First-principles data

| Formula | Space group | Method | a [Å] | c [Å] | Density [g cm⁻³] | ⟨dNN⟩ [Å] | Shortest interatomic distance d_min [Å] |
|---|---|---|---|---|---|---|---|
| In2PSb | R3m | DFT (PBEsol) | 4.379 | 21.58 | 5.316 | 2.619 | 2.545 |